alpha-Al2O3, vacancy–Mg complex (V_{O}–Mg_{Al}), charge state 0, total spin 1/2, approximate point group C1 | DD-PBE0 on HSE06 geometries | net spin on all the Al atoms 0.51 electrons | net spin on all the Mg atoms 0.18 electrons | net spin on all the O atoms 0.31 electrons
acidic Nb–N hydrolysis of NbO(OH)2-NHNbO(OH)2 (oxidized Nb nitride surface cluster) with H3O⁺(aq), 3 additional explicit water molecules, 1 M etchant, hydrolysis | r2SCAN-D4/SMD//B3LYP-D4 (remark: this method missed its lab check; includes the metal's uptake of water; the metal may hold too few waters; forms with a further bridge, which can be much lower, were left out) | Gibbs energy of the reactant complex relative to the separated reactants (25 °C) -57.4 kJ/mol | Gibbs energy of the product complex relative to the separated reactants (25 °C) -100.6 kJ/mol
amorphous In2O3, In atom (bonded to 5 O at 2.06 to 2.27 Å), sample 3, generated by quenching, no defect introduced | HSE06 on r2SCAN geometries (remark: such values missed their lab check, which had only other elements; a learned potential made the glass) | quadrupole coupling C_Q of ¹¹⁵In -178 MHz
W→Al substitution (W in place of Al) at the Σ3 (111)[1-10] symmetric tilt GB in CsCl-structure NiAl, one segregated atom for every 0.57 nm² of boundary | RPBE (remark: not checked against measurements) | segregation energy from a substitutional site in bulk NiAl (negative if bound) (most stable site) -0.57 eV
isolated system of one neutral argon atom and one neutral platinum atom, lowest unrestricted SCF solution located | scalar-relativistic r2SCAN | expectation value of S² (0.3 Å apart) 0.00 | expectation value of S² (0.35 Å apart) 0.00 | expectation value of S² (0.4 Å apart) 0.00 | expectation value of S² (0.45 Å apart) 0.00 | expectation value of S² (0.5 Å apart) 0.00 | expectation value of S² (0.6 Å apart) 0.00
reaction SiClBr2I(g) + e⁻ → SiBr2I⁻(g) + Cl(g) | r2SCAN-D4//ωB97X-D3(BJ) (remark: not checked against measurements) | thermochemical threshold energy at 0 K 1.32 eV
adsorbate-free Mo (110) facet, Al atom (in AlCl; bonded to Cl, and to 4 Mo of the surface) of reacted AlCl3 (split into AlCl (on Mo) and 2 × Cl (on Mo)), coverage = 0.89/nm2 | RPBE ΔSCF on r2SCAN+rVV10 geometries (remark: its lab check passed, but had no case like this; its calibration, in a metal, may not carry over; other products may be lower) | core-level Al 2p3/2 binding energy (from the Fermi level, calibrated to one measured line) 72.55 eV
β-phase Si3N4(0001) covered by 6.0 OH and 6.0 NH per nm², reaction O-H* + MoCl5 → O-MoCl4* + HCl, lateral cell area: 1.50 nm² | r2SCAN+rVV10 (remark: not checked against measurements; the slab has a lower form) | reaction energy (from the separated reactants to the separated products) -0.41 eV
the gas-phase ion-pair formation e⁻ + SiMe(NC4H8) → Si(NC4H8)⁺ + CH3⁻ + e⁻, ligand: pyrrolidino | r2SCAN-D4//ωB97X-D3(BJ) (remark: not checked against measurements) | thermochemical threshold energy at 0 K 9.38 eV
HF on OH-terminated hexagonal La2O3(0001) with 10.0 OH per square nanometre, 0.83 intact molecules per nm² | r2SCAN+rVV10 (remark: one of several forms of this termination; the surface is metastable, as it has a lower form; at best metastable, as a reacted form is lower in r2SCAN+rVV10) | deformation energy of the surface 0.20 eV | deformation energy of the adsorbate 0.50 eV | interaction energy of the deformed adsorbate and surface -1.78 eV | nonlocal dispersion term of the adsorption energy -0.06 eV | zero-point energy change on adsorption 0.04 eV | highest harmonic wavenumber of the adsorbate 1619 cm-1
fully H-covered 4H-SiC(0001) with one adatom on each top Si site, bis(cyclopentadienyl)ruthenium adsorbed, 0.98 nm² slab cell, gas phase at 10 Pa | transition-state theory on optB88-vdW//r2SCAN+rVV10 (remark: not checked against measurements; on the hexagonally stacked one of this polytype's two terraces) | log10 of the equilibrium fractional coverage by the intact molecule, ignoring reactions (250 °C) -7.9
ScAl (Pm-3m), fluorine trapped by the scandium vacancy, 2 Al and 3 Sc around the fluorine atom | r²SCAN | shortest F-Al distance 1.99 Å | shortest F-Sc distance 2.34 Å | distance of F from the nearest ideal Al site (an occupied one) 1.69 Å | distance of F from the nearest vacated Sc site 2.4 Å
gas-phase reaction e + SiH(OSiH3) → SiH + SiH3O⁺ + 2e with rearrangement of the cation | B2GP-PLYP-D3(BJ)//ωB97X-D3(BJ) (remark: not checked against measurements) | thermochemical threshold energy at 0 K 11.43 eV
a-InZnO (In:Zn = 1:3), Zn atom (bonded to 4 O at 1.92 to 2.08 Å), sample 1, generated by quenching, no defect introduced | LAK on r2SCAN geometries (remark: such values missed their lab check; a learned potential made the glass) | quadrupole coupling C_Q of ⁶⁷Zn 24.8 MHz
Cl(ads) on the (Al,Rh)-terminated (110) face of RhAl, most favorable site, 1.3 Cl atoms nm⁻² | rev-vdW-DF2 | height of Cl above the clean surface's top atoms 1.85 Å | distance from Cl to the nearest Al 2.34 Å | distance from Cl to the nearest Rh 2.62 Å | Bader charge of Cl -0.64 e
zinc-blende GaAs, Co-on-Ga substitution (Co_{Ga}), defect charge -1, spin moment 3 μ_B, phonon-electron scattering not included | r2SCAN + T-matrix and Boltzmann transport (remark: this method missed its lab check on dopants that give free carriers; the defect's scattering is probably a little low; leaves out scattering by the defect's spin or reorientation; the change in the bonds probably reaches beyond the atoms calculated) | lattice thermal conductivity at 300 K (1e17 defects/cm³) 42.6 W/(m K) | lattice thermal conductivity at 300 K (1e18 defects/cm³) 42.5 W/(m K) | lattice thermal conductivity at 300 K (1e19 defects/cm³) 42.0 W/(m K) | lattice thermal conductivity at 300 K (1e20 defects/cm³) 37.9 W/(m K) | lattice thermal conductivity at 300 K (1e21 defects/cm³) 23.6 W/(m K)